First-principles data

DFT (PBEsol) predicts that Ga$_{3}$B$_{3}$As$_{2}$N$_{4}$ [#8] has a formation energy per atom of -0.12 eV atom⁻¹.
DFT-LDA predicts that NaAgSc$_{2}$Se$_{4}$ [#123] has a formation energy per atom of -1.24 eV atom⁻¹.
TPSS predicts that CsRbSnBrCl5 [Imm2] (remark: doubtful: it includes the strain energy of another functional's geometry) has a formation energy per atom of -1.53 eV atom⁻¹.
DFT (PBEsol) predicts that FeW3 [Fm-3m] has a formation energy per atom of 0.16 eV atom⁻¹.